Calculated properties

At the RPBE on r2SCAN geometries level, dissolved Ir in HfC [Fm-3m] (rich limits set by the pure elements or spontaneous vacancies, ignoring other compounds) (remark: not checked against measurements) shows a Q_int (equilibrium, Hf-rich, from the most stable site) of 5.90 eV and a Q_int (equilibrium, C-rich, from the most stable site) of 7.02 eV.